{"compound": "Ti6AgSb2", "space_group": "P-62m", "method": "DFT-r2SCAN", "Ti 3d projected DOS at the Fermi level (states/eV per Ti atom)": 1.06, "Ag 4d projected DOS at the Fermi level (states/eV per Ag atom)": 0.082, "Sb 5s projected DOS at the Fermi level (states/eV per Sb atom)": 0.004, "Sb 5p projected DOS at the Fermi level (states/eV per Sb atom)": 0.041}